1. amorphous InGaZnO4, O atom (bonded to 1 Ga and 2 Zn; 3.71 Å from the defect) at interstitial H (charge -1; as a hydroxyl; nearest metals Zn at 2.4 Å, Zn at 2.4 Å, Zn at 2.5 Å, In at 2.7 Å and Ga at 2.8 Å): r²SCAN (remark: not checked against measurements; a learned potential made the glass; metals trap two of the electrons, and in HSE06 such forms are almost never as stable as charge +1; includes a lasting rearrangement of the glass; without the cell's charged background, about 0.2 eV higher per unit of positive charge; with the core hole its sign may differ) O 1s binding energy shift in the initial-state approximation, relative to the O mean in the pristine film -0.41 eV, initial-state chemical shift of the O 1s XPS binding energy from the same atom's defect-free value -0.07 eV
2. hydroxylated m-ZrO2(-111) with 4.5 bridging OH/nm², reaction O-H* + MoCp2H2 → O-MoH(C5H5)2* + H2 (MoCp2H2 = bis(cyclopentadienyl)dihydridomolybdenum), 10 Pa gas pressure, 1.33 nm² cell: transition-state theory on r2SCAN+rVV10 (remark: this method missed its lab check on sticking probabilities; includes a rearrangement of the surface; with estimated vibrations) log10 of the prefactor of the reaction from the adsorbed state in s⁻¹ at 250 °C 12.6, log10(k/s⁻¹) from the adsorbed state at 250 °C -6.9
3. Σ11 (113)[1-10] symmetric tilt grain boundary in bcc Nb: LAK + Landauer transport (remark: the same calculation in r2SCAN missed its lab check) area-specific resistance 0.624 fΩ m², mean probability of electron backscattering at the interface 54.0 %, G/A (Landauer) 0.8648 ×10¹⁵ S/m²
4. AlCl3/α-cristobalite SiO2(101) with 4.9 NH2 nm⁻², molecular adsorption, coverage 0.61 nm⁻²: rev-vdW-DF2//r2SCAN+rVV10 (remark: not checked against measurements; counts from the monomer, though the vapour can be largely dimers; the surface is metastable, as it has a lower form) adsorption energy, negative when adsorption is favourable -2.15 eV
5. wurtzite AlN alloyed with In at 8.33% of the cation sites, (0001)-oriented film at +1% biaxial strain, single Al44In4N48 special quasirandom structure: r2SCAN+rVV10 (remark: this method missed its lab check) ordinary component of the high-frequency dielectric tensor, E ⊥ c 4.42, electronic dielectric constant along [0001] 4.58
6. the reaction SiCl2N(CH3)2* → SiClN(CH3)2* + Cl* on Si-terminated CoSi2(111): harmonic transition-state theory on r2SCAN+rVV10//rev-vdW-DF2 (remark: the same calculation in rev-vdW-DF2 missed its lab check on barriers) log10 of the forward rate coefficient in s⁻¹ at 200 °C 7.3, log10 of the forward rate coefficient in s⁻¹ at 300 °C 8.3, log10 of the forward rate coefficient in s⁻¹ at 400 °C 9.1, log10(k_rev/s⁻¹) at 300 °C, per site at unit coverages 9.7
7. H-covered Si(001)-2×1, with its top layer of Ge, reaction H* + H* → H2(g) (recombinative desorption) at neighbouring atoms of two dimers in one row (Ge-H and Ge-H), 2.36 nm² surface cell: r2SCAN+rVV10 (remark: this method missed its lab check on barriers) forward reaction barrier, E_a,fwd 1.70 eV, reverse activation barrier measured from the adsorbed final state 0.02 eV, overall activation energy, largest rise from any state to a later one, with desorption included 1.73 eV
8. θ-Al2O3 [C2/m], vacancy of Al, charge -1, spin 1, on the Al site with 4 O at a mean 1.77 Å, about C2h symmetry, nucleus: O with 4 Al at 1.80 to 2.05 Å, 2.62 Å from the atom with the most spin, mean of 4 alike: HSE06 N_p↑ − N_p↓ in the atom's PAW sphere 0.026 electrons
9. amorphous In-Ga-Zn-O (In:Ga:Zn = 1:1:2), O atom (bonded to 1 In, 1 Ga and 2 Zn at 1.86 to 2.24 Å), defect-free quenched configuration #5: LAK on r2SCAN geometries (remark: such values missed their lab check; a learned potential made the glass) ¹⁷O NMR quadrupolar coupling parameter C_Q 3.25 MHz
10. low-k organosilicate glass (SiCOH) with a 2:3 CH3:Si ratio (Si27C18O45H54 supercell), one Kr atom, energetically preferred site in one glass model, centered 2.87 Å from the nearest atom of the unperturbed network, closest approach Kr–H at 2.97 Å, guest at rest: r2SCAN+rVV10 (remark: the glass is a bond-switching model) Bader topological charge of Kr 0.00 e, displacement of the most displaced atom of the amorphous host 1.85 Å, glass-network distortion energy ΔE_dist 0.02 eV
11. free-standing HfO2 slab (parent phase: monoclinic P21/c, orientation: (-111), cation layers: 5), pristine surfaces, 2D lattice optimized, areas of the initial as-cut cell: one-shot HSE06 on r2SCAN+rVV10 orbitals and geometries (remark: this method missed its lab check; the k-mesh can miss a band edge) bulk-referenced ionization potential (average of the two surfaces) 8.02 eV
12. gaseous SeHI, name: hydridoiodoselenium: ωB97M-V//ωB97X-D3(BJ) (remark: not checked against measurements; probably a little low, as the bonds to iodine come out too short) VEA 0.78 eV, vertical detachment energy of the anion 2.83 eV
13. uncovered AlN (10-10) crystal face, etch step *NH + HBr(g) → Br (on 1 Al) + *NH-H (HBr splitting its H-Br bond; once the site has reacted with 1 HBr), 0.93 nm² surface cell: rev-vdW-DF2//r2SCAN+rVV10 (remark: not checked against measurements) ΔE_ads prior to reaction (< 0 when bound) -0.66 eV, energy of reaction (infinitely separated reactants to product) -2.11 eV
14. rock-salt MgO, substitutional C on the O site, defect charge 0, electronic spin 1, close to trigonal D_3d symmetry: PBEsol on HSE06 geometries (remark: such values missed their lab check; not corrected for spin contamination) electron spin dipole-dipole part of the fine-structure parameter D 18210 MHz, spin-spin ZFS parameter abs(E_SS) 0.00 MHz
15. β-Ga2O3, substitutional Ti on the Ga site neighboring a vacant Ga site, at the energy minimum of the migration path: HSE06 (remark: not checked against measurements) charge-state -2 relaxation volume, Fermi level pinned to the valence band edge 3.0 Å³, relaxation volume of the defect with charge -2, electron chemical potential at the CBM -11.8 Å³
16. pristine tungsten (110) substrate, surface W atom (bonded to 10 W, and to Ru of the adsorbate; level with the adsorbate-free surface's top heavy atom; one of 4 alike) beside the adsorbed product of the step RuCp2 → Ru(C5H5)* + C5H5*, surface coverage 0.88 nm⁻²: PBEsol ΔSCF on r2SCAN+rVV10 geometries (remark: its lab check passed, but had no case like this; the product may have lower forms) E_B(W 4f7/2) (E_F = 0, calibrated to one experimental line) 31.20 eV, W 4f7/2 relative binding energy (substrate line set to zero) -0.19 eV